Relaxed structures from a DFT study of these cases:
- an O vacancy with added H near the interface of HfO2/SiO2 on Si(001) (model 2)
- an O vacancy near the interface of HfO2/SiO2 on Si(001) (model 2)

They can include metastable forms and reference structures, such as a clean host or a free molecule. Learned potentials proposed many of the starting structures, and made any amorphous part.

A periodic cell (H5Hf33O129Si122, charge -1), relaxed in r2SCAN:
289
Lattice="10.8885 0 0 0 10.8885 0 -0.2638 -0.329 39.0348" pbc="T T T"
O 7.954 7.975 0.201
O 2.748 8.059 0.267
O 2.67 2.566 0.361
Si 7.361 1.618 0.642
Si 1.656 6.884 0.603
Si 9.026 9.166 0.56
Si 1.579 1.413 0.739
Si 8.978 3.428 0.726
Si 6.84 6.87 0.679
Si 3.851 9.179 0.75
Si 3.749 3.706 0.802
Si 10.78 8.014 1.741
Si 5.468 2.515 1.857
Si 8.03 5.228 1.912
Si 10.775 2.519 1.964
Si 2.675 10.718 2.046
Si 8.097 10.748 2.047
Si 2.622 5.303 2.077
Si 5.374 8.021 2.09
Si 9.466 6.627 3.205
Si 4.097 1.196 3.318
Si 6.698 3.907 3.329
Si 1.222 9.328 3.271
Si 9.522 1.136 3.399
Si 1.211 3.93 3.35
Si 4.027 6.619 3.414
Si 6.705 9.423 3.409
Si 2.667 2.564 4.644
Si 8.119 7.989 4.639
Si 8.099 2.543 4.67
Si 5.37 5.239 4.739
Si 10.765 5.302 4.687
Si 2.608 7.999 4.673
Si 10.845 10.664 4.739
Si 5.352 10.746 4.772
Si 1.332 1.181 6.032
Si 9.432 3.916 6.048
Si 1.268 6.636 6.046
Si 6.755 6.63 6.033
Si 6.745 1.214 6.077
Si 3.992 3.899 6.081
Si 9.451 9.323 6.073
Si 3.966 9.353 6.064
Si 10.831 2.544 7.373
Si 5.381 2.559 7.441
Si 2.629 5.282 7.414
Si 8.085 5.271 7.421
Si 5.363 7.981 7.386
Si 10.816 7.974 7.435
Si 2.641 10.719 7.44
Si 8.087 10.712 7.415
Si 4.022 1.182 8.781
Si 9.467 1.191 8.752
Si 1.277 3.907 8.762
Si 6.74 3.926 8.811
Si 4.002 6.64 8.778
Si 9.447 6.617 8.786
Si 1.275 9.35 8.797
Si 6.717 9.338 8.761
Si 2.659 2.559 10.109
Si 8.14 2.557 10.147
Si 10.791 5.242 10.136
Si 8.089 7.992 10.129
Si 5.364 10.691 10.13
Si 10.766 10.688 10.134
Si 5.366 5.294 10.15
Si 2.657 8.01 10.164
Si 6.779 1.138 11.441
Si 1.272 1.176 11.407
Si 4.024 3.904 11.49
Si 1.246 6.627 11.464
Si 6.735 6.663 11.51
Si 9.406 9.34 11.544
Si 9.478 3.911 11.576
Si 4.022 9.373 11.556
Si 5.444 2.494 12.766
Si 2.626 5.291 12.794
Si 2.586 10.769 12.825
Si 0.004 2.481 12.858
Si 8.063 5.303 12.897
Si 10.774 7.954 12.873
Si 5.444 8.052 12.921
Si 8.027 10.691 12.928
Si 3.998 1.248 14.128
Si 4.014 6.652 14.122
Si 9.477 1.136 14.204
Si 1.389 3.857 14.203
Si 6.723 3.851 14.199
Si 1.246 9.366 14.177
Si 9.367 6.686 14.318
Si 6.683 9.424 14.469
Si 4.96 4.901 15.322
Si 10.577 4.958 15.334
Si 3.367 3.134 15.407
Si 2.845 8.205 15.426
Si 8.355 2.721 15.504
Si 10.573 10.452 15.565
Si 4.914 10.591 15.65
O 9.456 3.882 15.816
Si 8.276 8.263 15.824
O 3.874 9.359 15.991
O 9.467 9.358 16.105
H 0.33 0.189 16.748
H 5.276 5.219 16.744
O 0.45 5.36 16.689
O 2.159 7.418 16.662
O 5.112 0.54 17.049
O 7.932 2.128 16.96
O 3.653 2.746 16.991
O 7.647 7.733 17.232
Si 1.202 6.467 17.539
Si 4.616 1.834 17.927
O 0.073 7.389 18.192
Si 7.564 2.795 18.419
H 7.707 4.254 18.359
O 5.958 2.474 18.582
O 2.091 5.583 18.566
Si 7.646 7.776 18.931
O 3.832 7.411 19.047
O 3.595 1.557 19.172
O 8.991 8.757 19.238
O 6.222 8.588 19.335
O 4.014 9.968 19.293
O 8.568 2.21 19.561
Si 10.373 7.97 19.583
Si 3.04 6.171 19.721
Si 4.68 8.578 19.781
Si 3.593 0.334 20.195
O 4.144 5.132 20.22
O 0.636 8.829 20.266
O 10.465 3.86 20.546
O 10.044 6.651 20.547
Si 9.619 2.482 20.805
O 2.187 -0.042 20.939
O 2.029 6.589 20.942
O 10.674 1.209 20.993
O 6.733 5.347 20.991
O 4.605 0.601 21.414
Si 5.222 5.008 21.416
O 4.185 8.474 21.357
Hf 8.142 6.598 21.468
Hf 1.975 8.551 21.707
O 7.004 10.369 21.654
Hf 0.231 5.298 21.811
Si 0.966 0.588 21.908
O 5.13 3.467 21.865
O 8.727 2.508 22.174
O 9.124 8.582 22.207
Si 5.709 0.098 22.428
O 6.807 7.87 22.524
Si 7.71 9.254 22.602
O 9.232 5.439 22.725
O 4.885 5.904 22.748
O 0.635 10.049 22.669
O 1.622 1.598 22.941
O 0.011 3.702 23.03
O 0.581 7.383 22.989
O 2.044 5.033 23.16
O 6.166 1.367 23.355
O 2.914 8.216 23.536
Hf 4.91 7.734 23.6
O 5.374 9.92 23.627
Hf 5.421 3.229 23.74
Hf 9.116 3.436 23.866
Hf 10.35 8.85 23.963
O 8.065 9.954 24.037
Hf 1.608 3.217 24.128
O 7.167 4.037 24.245
O 3.624 2.695 24.379
Hf 1.963 6.578 24.464
O 8.954 7.712 24.983
Hf 6.73 0.353 25.177
O 8.284 1.871 25.227
O -0.099 2.45 25.238
O 3.791 6.585 25.236
O 0.613 5.237 25.334
O 6.151 7.509 25.267
O 0.042 10.251 25.387
O 0.655 7.831 25.644
O 5.8 2.01 25.878
O 5.193 4.368 25.898
O 9.081 4.495 25.915
Hf 9.97 6.347 26.117
O 2.071 3.439 26.172
Hf 9.824 0.857 26.251
Hf 7.18 3.619 26.352
Hf 7.524 8.545 26.399
O 5.712 10.083 26.437
Hf 3.903 2.75 26.453
O 8.235 10.481 26.499
Hf 5.158 6.298 26.742
Hf 0.229 3.718 27.026
Hf 1.168 9.389 27.1
O 3.082 8.809 27.245
O 3.377 0.971 27.286
O 6.868 5.237 27.521
O 8.964 7.562 27.488
O 9.73 2.327 27.691
O 6.274 7.785 27.817
O 0.072 0.039 27.86
O -0.177 5.55 27.875
Hf 4.5 10.125 28.13
O 7.161 2.754 28.238
O 3.839 6.21 28.271
O 3.866 3.491 28.371
O 1.134 2.684 28.512
O 0.75 8.022 28.492
O 6.489 10.117 29.07
Hf 2.902 1.861 29.211
Hf 9.934 7.107 29.285
Hf 2.726 7.73 29.277
O 2.361 10.073 29.254
Hf 10.527 1.356 29.423
O 4.626 0.823 29.459
Hf 7.162 4.477 29.48
Hf 6.613 1.259 29.577
O 4.476 8.607 29.65
O 8.623 0.765 29.652
O 8.868 5.426 29.74
Hf 6.426 8.121 29.842
Hf 4.133 4.784 30.015
O 5.95 6.02 29.987
O 8.56 8.419 30.078
O 5.657 3.196 30.264
O 1.491 1.252 30.515
O 2.709 6.035 30.534
O 2.899 3.269 30.841
O 10.51 10.455 30.797
O 10.494 2.846 31.022
O -0.169 6.422 31.007
O 1.818 8.215 31.107
Hf 1.645 10.184 31.196
Hf 8.536 10.294 31.236
O 7.852 3.778 31.344
O 7.006 1.095 31.524
Hf 9.687 4.698 31.56
O 6.781 9.165 31.667
Hf 1.371 2.72 32.03
O 4.957 4.758 32.145
O 3.39 10.38 32.084
Hf 6.148 2.873 32.304
Hf 1.541 6.513 32.257
O 0.782 4.574 32.509
O 5.33 7.446 32.647
O 1.133 0.739 32.928
O 4.673 1.642 32.881
Si 6.18 8.746 33.123
Si 4.728 6.011 33.179
O 8.867 10.331 33.219
Si 4.205 0.161 33.289
O 8.995 5.352 33.284
O 3.157 6.211 33.392
O 0.574 7.603 33.6
O 5.346 9.982 33.754
O 6.577 3.33 34.175
O 7.4 8.424 34.158
Si 1.684 0.923 34.438
O 1.597 2.619 34.405
O 5.605 5.766 34.508
O 3.174 0.357 34.575
Si 8.549 9.527 34.587
Si 9.241 5.136 34.851
O 10.188 3.805 35.027
Si 0.033 7.641 35.1
Si 6.402 4.543 35.202
O 9.907 8.901 35.239
Si 0.803 3.563 35.541
O 10.036 6.356 35.524
O 0.769 0.394 35.651
O 7.878 4.981 35.699
O 1.632 4.902 35.774
O 7.903 10.392 35.821
O 1.326 7.545 36.12
O 5.494 4.246 36.511
Si 1.933 6.17 36.75
O 0.74 2.661 36.885
O 3.552 6.182 36.938
Si 0.242 1.12 37.009
O 9.53 1.071 37.11
Si 8.354 -0.034 37.296
Si 4.687 5.18 37.547
O 7.126 0.664 38.124
O 1.157 5.877 38.164
O 8.991 9.632 38.179
O 0.864 0.441 38.333
H 9.092 3.486 38.376
O 5.758 6.054 38.392
O 3.931 4.114 38.476
H 4.219 9.444 38.577

A periodic cell (H5Hf33O129Si122, charge -1), relaxed in r2SCAN:
289
Lattice="10.8885 0 0 0 10.8885 0 -0.2638 -0.329 39.0348" pbc="T T T"
O 2.667 8.038 0.229
O 7.882 7.958 0.177
O 2.594 2.546 0.333
Si 8.956 9.146 0.546
Si 7.286 1.595 0.62
Si 1.58 6.86 0.577
Si 1.51 1.387 0.719
Si 8.896 3.406 0.712
Si 6.781 6.848 0.681
Si 3.771 9.153 0.728
Si 3.685 3.678 0.768
Si 10.701 7.981 1.721
Si 5.387 2.482 1.837
Si 10.693 2.485 1.937
Si 7.953 5.199 1.91
Si 2.547 5.274 2.039
Si 2.591 10.685 2.027
Si 8.01 10.721 2.024
Si 5.289 7.991 2.069
Si 9.385 6.599 3.193
Si 4.008 1.165 3.297
Si 1.127 3.901 3.314
Si 6.607 3.875 3.316
Si 1.134 9.296 3.252
Si 9.433 1.108 3.377
Si 3.937 6.588 3.392
Si 6.615 9.395 3.385
Si 2.567 2.528 4.615
Si 8.021 7.956 4.616
Si 8.004 2.505 4.656
Si 5.266 5.203 4.724
Si 10.677 5.262 4.663
Si 2.511 7.961 4.655
Si 10.746 10.627 4.718
Si 5.254 10.708 4.749
Si 1.229 1.148 6.006
Si 9.334 3.883 6.028
Si 1.166 6.597 6.028
Si 6.652 6.599 6.011
Si 3.866 9.317 6.043
Si 6.639 1.174 6.058
Si 3.877 3.86 6.058
Si 9.346 9.287 6.051
Si 5.262 2.516 7.413
Si 10.721 2.501 7.354
Si 2.511 5.233 7.4
Si 7.976 5.234 7.397
Si 5.254 7.941 7.369
Si 10.698 7.927 7.411
Si 2.534 10.682 7.413
Si 7.969 10.661 7.396
Si 9.338 1.152 8.723
Si 3.912 1.138 8.762
Si 1.151 3.861 8.757
Si 6.61 3.892 8.774
Si 3.893 6.587 8.751
Si 9.327 6.576 8.775
Si 1.161 9.306 8.755
Si 6.603 9.291 8.759
Si 2.553 2.519 10.091
Si 7.99 2.518 10.106
Si 5.247 5.245 10.139
Si 10.646 5.189 10.134
Si 7.951 7.921 10.137
Si 2.534 7.955 10.113
Si 5.247 10.647 10.124
Si 10.635 10.636 10.081
Si 1.131 1.129 11.341
Si 6.641 1.13 11.439
Si 1.143 6.566 11.422
Si 3.904 3.869 11.492
Si 6.585 6.599 11.546
Si 3.908 9.285 11.509
Si 9.279 9.299 11.507
Si 9.267 3.876 11.563
Si 2.441 10.674 12.711
Si 10.71 2.437 12.752
Si 5.317 2.477 12.808
Si 2.556 5.3 12.792
Si 10.65 7.886 12.799
Si 7.916 10.674 12.886
Si 7.838 5.2 12.997
Si 5.23 7.928 12.95
Si 3.803 1.17 14.007
Si 1.171 3.85 14.029
Si 1.178 9.24 14.079
Si 9.389 1.104 14.17
Si 4.032 6.375 14.271
Si 9.264 6.62 14.271
Si 6.51 3.744 14.432
Si 6.539 9.398 14.368
Si 2.879 2.902 15.313
Si 10.479 4.917 15.335
Si 2.79 8.056 15.315
Si 10.556 10.394 15.435
Si 4.737 10.536 15.539
Si 8.291 2.644 15.574
Si 8.211 8.28 15.635
O 9.364 3.853 15.854
O 3.773 9.256 15.896
Si 4.791 4.246 16.008
O 9.405 9.345 16.019
H 0.352 0.111 16.606
O 2.01 7.466 16.636
O 0.449 5.282 16.667
O 2.647 2.102 16.778
H 4.927 5.46 16.851
O 4.838 0.496 16.957
O 8.067 2.021 17.088
O 7.635 7.798 17.126
O 4.995 3.115 17.316
Si 4.067 1.821 17.545
Si 1.167 6.427 17.496
Si 8.98 1.263 18.24
O -0.01 7.256 18.24
H 7.309 10.032 18.298
O 2.15 5.634 18.544
Si 7.492 8.6 18.527
O 3.67 1.592 19.129
O 3.537 7.737 19.179
O 6.213 8.081 19.423
O 9.127 2.352 19.472
O 8.793 8.322 19.503
O 4.532 10.091 19.471
Si 10.361 7.82 19.639
Si 3.043 6.277 19.702
Si 4.747 8.558 19.892
Si 3.819 0.431 20.208
O 4.353 5.477 20.169
O 0.575 8.751 20.315
O 0.01 3.896 20.67
O 10.082 6.553 20.668
Si 9.996 2.542 20.834
O 2.417 -0.118 20.934
O 6.959 5.735 20.877
O 0.084 1.219 21.022
O 2.059 6.536 20.994
Si 5.488 5.224 21.291
O 4.691 0.86 21.491
O 4.332 8.413 21.471
O 5.464 3.661 21.668
Hf 2.038 8.546 21.701
O 7.071 10.531 21.68
Hf 8.376 6.736 21.768
Si 1.234 0.578 21.936
Hf 0.429 5.352 21.945
O 9.007 2.571 22.137
O 9.232 8.715 22.249
Si 5.807 0.329 22.49
O 6.931 8.047 22.64
Si 7.822 9.442 22.64
O 0.838 10.057 22.69
O 5.165 5.876 22.805
O 9.308 5.499 22.93
O 1.85 1.611 22.969
O 0.667 7.421 23.039
O 0.145 3.809 23.176
O 2.212 5.087 23.255
O 6.236 1.594 23.431
O 3.005 8.259 23.536
Hf 5.481 3.594 23.611
Hf 5.017 7.811 23.62
O 5.491 10.105 23.669
Hf 9.222 3.424 23.912
Hf 10.472 8.954 24.048
O 8.247 10.171 24.025
Hf 1.761 3.222 24.168
O 7.281 4.058 24.257
O 3.816 2.801 24.354
Hf 2.07 6.658 24.545
O 9.049 7.834 25.007
Hf 6.788 0.441 25.201
O 3.936 6.644 25.208
O 8.369 1.94 25.256
O 0.002 2.477 25.256
O 6.262 7.566 25.289
O 0.75 5.34 25.437
O 0.179 10.358 25.419
O 0.744 7.936 25.67
O 5.31 4.403 25.874
O 9.192 4.552 25.921
Hf 10.042 6.417 26.139
O 5.942 1.981 26.157
O 2.176 3.433 26.173
Hf 9.895 0.915 26.285
Hf 7.273 3.647 26.384
O 5.804 10.071 26.428
Hf 4.029 2.736 26.451
Hf 7.564 8.619 26.475
O 8.302 10.542 26.518
Hf 5.266 6.32 26.76
Hf 0.324 3.786 27.034
O 3.398 0.938 27.195
Hf 1.289 9.514 27.169
O 3.165 8.785 27.287
O 6.959 5.284 27.527
O 9.023 7.612 27.509
O 9.801 2.408 27.69
O 0.108 0.11 27.896
O -0.112 5.623 27.902
O 6.307 7.815 27.861
Hf 4.594 10.125 28.121
O 3.894 6.164 28.231
O 7.309 2.842 28.299
O 3.932 3.429 28.357
O 1.196 2.743 28.518
O 0.824 8.118 28.519
O 6.537 10.121 29.084
Hf 2.897 1.761 29.16
Hf 2.799 7.662 29.237
O 2.42 10.293 29.18
Hf 9.99 7.176 29.307
O 4.71 0.873 29.371
Hf 10.54 1.436 29.442
Hf 7.228 4.53 29.519
O 8.669 0.772 29.616
Hf 6.678 1.31 29.553
O 4.484 8.627 29.657
O 8.922 5.5 29.767
Hf 6.433 8.126 29.913
Hf 4.164 4.708 30.007
O 5.958 6.033 29.986
O 8.567 8.428 30.109
O 5.728 3.205 30.264
O 1.474 1.291 30.516
O 2.739 5.998 30.491
O 2.96 3.211 30.83
O 10.54 10.455 30.788
O 10.516 2.898 31.034
O -0.113 6.496 31.019
O 1.933 8.253 31.053
Hf 1.673 10.223 31.167
Hf 8.562 10.322 31.231
O 7.906 3.836 31.367
O 7.08 1.133 31.496
Hf 9.741 4.767 31.58
O 6.783 9.249 31.668
Hf 1.407 2.747 32.027
O 3.423 10.468 32.032
O 4.985 4.736 32.136
Hf 1.607 6.569 32.239
Hf 6.21 2.884 32.316
O 0.851 4.623 32.48
O 5.442 7.422 32.54
O 1.146 0.741 32.898
O 4.785 1.625 32.931
Si 4.795 6.021 33.136
Si 6.209 8.749 33.109
O 8.887 10.355 33.208
Si 4.229 0.165 33.291
O 9.023 5.431 33.279
O 3.235 6.282 33.346
O 0.628 7.635 33.585
O 5.301 9.916 33.76
O 7.436 8.428 34.124
O 6.643 3.374 34.167
Si 1.676 0.926 34.416
O 1.588 2.625 34.371
O 3.17 0.367 34.549
O 5.656 5.805 34.475
Si 8.571 9.541 34.574
Si 9.257 5.18 34.847
O 10.187 3.832 34.979
Si 0.07 7.668 35.086
Si 6.43 4.58 35.199
O 9.937 8.923 35.211
Si 0.793 3.572 35.517
O 10.071 6.386 35.513
O 0.752 0.4 35.616
O 1.629 4.907 35.738
O 7.899 5.032 35.703
O 7.891 10.382 35.797
O 1.356 7.558 36.105
O 5.485 4.257 36.467
Si 1.92 6.164 36.743
O 0.707 2.658 36.846
O 3.535 6.161 36.932
Si 0.208 1.115 36.981
O 9.497 1.06 37.073
Si 8.319 -0.041 37.285
Si 4.659 5.144 37.536
O 7.082 0.658 38.088
O 1.104 5.856 38.124
O 8.941 9.618 38.164
O 0.823 0.423 38.294
H 9 3.466 38.358
O 3.894 4.048 38.421
O 5.723 6.005 38.389
H 4.141 9.424 38.558

A periodic cell (H5Hf33O129Si122, charge -1), relaxed in r2SCAN:
289
Lattice="10.8885 0 0 0 10.8885 0 -0.2638 -0.329 39.0348" pbc="T T T"
O 7.944 7.979 0.185
O 2.737 8.06 0.244
O 2.658 2.569 0.342
Si 7.347 1.619 0.63
Si 1.646 6.886 0.585
Si 9.016 9.169 0.55
Si 1.567 1.416 0.727
Si 8.964 3.429 0.714
Si 6.833 6.873 0.673
Si 3.839 9.181 0.734
Si 3.74 3.706 0.786
Si 10.77 8.013 1.726
Si 5.455 2.514 1.845
Si 8.019 5.228 1.902
Si 10.762 2.52 1.951
Si 2.662 10.718 2.031
Si 8.084 10.749 2.034
Si 2.611 5.304 2.058
Si 5.36 8.022 2.076
Si 9.454 6.628 3.192
Si 4.083 1.196 3.304
Si 1.199 3.932 3.333
Si 6.684 3.907 3.316
Si 1.209 9.328 3.256
Si 9.508 1.138 3.385
Si 4.012 6.62 3.399
Si 6.691 9.424 3.394
Si 2.652 2.564 4.626
Si 8.105 7.989 4.621
Si 8.085 2.543 4.656
Si 5.353 5.24 4.724
Si 10.752 5.301 4.671
Si 2.592 7.999 4.658
Si 10.83 10.664 4.723
Si 5.337 10.745 4.757
Si 1.316 1.182 6.014
Si 9.416 3.917 6.034
Si 1.252 6.636 6.031
Si 6.74 6.631 6.015
Si 3.95 9.353 6.049
Si 6.729 1.214 6.062
Si 3.974 3.898 6.064
Si 9.434 9.322 6.055
Si 10.815 2.543 7.356
Si 5.363 2.558 7.423
Si 2.611 5.28 7.397
Si 8.066 5.272 7.404
Si 5.348 7.981 7.369
Si 10.796 7.972 7.416
Si 2.624 10.721 7.422
Si 8.069 10.708 7.396
Si 9.447 1.189 8.73
Si 1.261 3.904 8.747
Si 6.7 9.335 8.747
Si 4.005 1.183 8.764
Si 6.719 3.927 8.791
Si 3.988 6.636 8.758
Si 9.425 6.618 8.771
Si 1.257 9.347 8.772
Si 2.645 2.561 10.095
Si 8.118 2.557 10.119
Si 10.768 5.238 10.116
Si 5.343 5.29 10.138
Si 2.64 8.007 10.133
Si 8.064 7.986 10.121
Si 5.347 10.691 10.113
Si 10.747 10.685 10.107
Si 1.251 1.173 11.378
Si 6.754 1.153 11.42
Si 1.234 6.624 11.432
Si 4.006 3.904 11.49
Si 6.708 6.651 11.506
Si 9.386 9.345 11.523
Si 4 9.365 11.528
Si 9.45 3.904 11.553
Si -0.024 2.472 12.825
Si 5.436 2.503 12.772
Si 2.594 5.29 12.785
Si 10.768 7.954 12.831
Si 2.571 10.768 12.789
Si 8.022 5.267 12.889
Si 5.402 8.039 12.907
Si 8.017 10.719 12.896
Si 3.968 1.25 14.101
Si 3.977 6.636 14.133
Si 1.234 9.37 14.138
Si 9.446 1.172 14.193
Si 1.353 3.837 14.175
Si 6.716 3.822 14.25
Si 9.376 6.65 14.253
Si 6.652 9.451 14.403
Si 4.925 4.877 15.331
Si 10.556 4.93 15.333
Si 3.314 3.116 15.404
Si 2.812 8.215 15.415
Si 10.558 10.466 15.508
Si 8.345 2.695 15.608
Si 4.88 10.604 15.625
Si 8.285 8.264 15.651
O 9.428 3.897 15.874
O 3.866 9.348 15.974
O 9.459 9.347 16.05
O 0.499 5.366 16.643
H 0.307 0.172 16.712
O 2.087 7.514 16.693
H 5.212 5.207 16.755
O 5.04 0.548 17.023
O 8 1.984 16.999
O 3.536 2.718 16.993
O 7.667 7.726 17.095
Si 1.176 6.488 17.523
Si 4.614 1.885 17.898
O -0.031 7.322 18.2
H 7.339 10.017 18.189
O 5.967 2.592 18.407
Si 7.464 8.587 18.477
Si 7.496 1.684 18.614
O 2.084 5.642 18.576
O 3.636 1.544 19.19
O 3.543 7.663 19.177
O 6.178 8.097 19.387
O 8.708 2.541 19.511
O 8.741 8.295 19.485
O 4.418 10.048 19.498
Si 10.307 7.81 19.622
Si 2.988 6.25 19.748
Si 4.711 8.527 19.906
O 4.243 5.372 20.204
Si 3.708 0.377 20.261
O 0.506 8.74 20.311
O 10.024 6.519 20.611
O 10.725 3.834 20.681
Si 9.732 2.518 20.759
O 6.847 5.711 20.836
O 2.255 -0.134 20.895
O 10.739 1.173 20.884
O 1.986 6.542 21.012
Si 5.411 5.153 21.299
O 4.286 8.368 21.482
O 4.531 0.748 21.593
O 5.423 3.591 21.678
Hf 8.286 6.714 21.691
Hf 1.937 8.546 21.727
O 6.96 10.468 21.705
Si 1.015 0.577 21.829
Hf 0.317 5.301 21.903
O 8.903 2.498 22.183
O 9.141 8.67 22.231
Si 5.711 0.257 22.532
O 6.854 7.985 22.645
Si 7.735 9.388 22.648
O 0.681 10.067 22.654
O 1.637 1.644 22.835
O 5.089 5.807 22.812
O 9.188 5.48 22.86
O 0.579 7.411 23.035
O 0.028 3.849 23.222
O 2.124 5.044 23.233
O 6.154 1.532 23.455
O 2.927 8.239 23.538
Hf 5.397 3.534 23.618
Hf 4.94 7.759 23.62
O 5.428 10.035 23.722
Hf 9.122 3.379 23.915
Hf 10.372 8.93 24.04
O 8.186 10.116 24.028
Hf 1.662 3.177 24.131
O 3.718 2.728 24.332
O 7.192 4.016 24.275
Hf 1.985 6.615 24.521
O 8.974 7.792 25.017
Hf 6.725 0.398 25.221
O -0.076 2.432 25.246
O 3.849 6.604 25.2
O 8.292 1.9 25.281
O 6.183 7.523 25.297
O 0.113 10.325 25.411
O 0.688 5.316 25.453
O 0.672 7.906 25.668
O 5.217 4.36 25.871
O 9.116 4.519 25.931
O 2.094 3.384 26.147
Hf 9.974 6.38 26.146
O 5.862 1.941 26.165
Hf 9.835 0.875 26.288
Hf 3.941 2.694 26.438
Hf 7.19 3.607 26.388
Hf 7.498 8.572 26.479
O 5.749 10.033 26.456
O 8.247 10.493 26.523
Hf 5.188 6.283 26.752
Hf 0.262 3.749 27.03
Hf 1.225 9.465 27.142
O 3.329 0.898 27.204
O 3.106 8.756 27.296
O 6.869 5.241 27.531
O 8.959 7.572 27.521
O 9.754 2.365 27.695
O 0.065 0.067 27.893
O -0.173 5.584 27.91
O 6.246 7.771 27.869
Hf 4.536 10.093 28.139
O 3.83 6.132 28.237
O 7.266 2.808 28.305
O 3.872 3.396 28.349
O 1.147 2.709 28.517
O 0.773 8.088 28.518
O 6.486 10.085 29.102
Hf 2.848 1.728 29.161
Hf 2.746 7.636 29.241
O 2.391 10.266 29.21
Hf 9.944 7.146 29.307
O 4.668 0.851 29.37
Hf 10.5 1.398 29.439
Hf 7.178 4.502 29.52
O 8.628 0.734 29.617
Hf 6.635 1.278 29.557
O 4.436 8.589 29.668
O 8.865 5.478 29.776
Hf 6.388 8.096 29.916
Hf 4.116 4.679 29.997
O 5.906 6.001 29.994
O 8.527 8.402 30.114
O 5.682 3.179 30.267
O 1.43 1.263 30.524
O 2.7 5.972 30.502
O 2.916 3.185 30.831
O 10.504 10.426 30.797
O 10.475 2.872 31.032
O -0.15 6.46 31.017
O 1.882 8.224 31.057
Hf 1.64 10.195 31.176
Hf 8.526 10.291 31.23
O 7.861 3.814 31.376
O 7.041 1.109 31.498
Hf 9.7 4.737 31.576
O 6.753 9.216 31.682
Hf 1.368 2.723 32.026
O 4.946 4.706 32.147
O 3.387 10.427 32.054
Hf 1.571 6.536 32.239
Hf 6.171 2.862 32.318
O 0.811 4.595 32.489
O 5.414 7.396 32.563
O 1.121 0.731 32.916
O 4.75 1.597 32.933
Si 4.76 5.993 33.144
Si 6.184 8.723 33.125
O 8.861 10.336 33.211
Si 4.202 0.136 33.3
O 9.009 5.405 33.288
O 3.2 6.257 33.354
O 0.603 7.619 33.586
O 5.277 9.893 33.775
O 6.618 3.345 34.175
O 7.411 8.418 34.15
Si 1.666 0.919 34.426
O 1.589 2.617 34.384
O 5.626 5.774 34.483
O 3.153 0.345 34.565
Si 8.556 9.529 34.58
Si 9.253 5.164 34.854
O 10.191 3.823 35.002
Si 0.057 7.656 35.088
Si 6.421 4.559 35.198
O 9.922 8.91 35.218
Si 0.803 3.572 35.525
O 10.063 6.372 35.524
O 0.749 0.4 35.639
O 7.89 5.013 35.701
O 1.641 4.907 35.751
O 7.902 10.388 35.811
O 1.351 7.556 36.102
O 5.501 4.256 36.492
Si 1.94 6.173 36.737
O 0.731 2.668 36.865
O 3.558 6.18 36.923
Si 0.226 1.129 36.999
O 9.515 1.08 37.095
Si 8.345 -0.03 37.289
Si 4.689 5.177 37.538
O 7.113 0.665 38.108
O 1.153 5.879 38.142
O 8.986 9.636 38.167
O 0.851 0.448 38.318
H 9.076 3.488 38.363
O 5.757 6.05 38.383
O 3.93 4.103 38.454
H 4.208 9.447 38.562
